Computed values

With DFT-LDA, we obtain for a neutral Ga vacancy (V_Ga) in orthorhombic Ta₅GaB₂ (Fmmm) (32-atom cell) a DOS within ~0.4 eV of EF of 0.586 states/eV per atom.
With r²SCAN+rVV10, we obtain for ZrCo3Si2 (P6/mmm) a DOS within ~0.4 eV of EF of 0.557 states/eV per atom.